DFT results

According to vdW-DF2, MgYScHfO6 in R3 has an energy relative to the composition-weighted average of MgY2HfO6 and MgSc2HfO6 in their R3 forms of 15.23 meV per atom.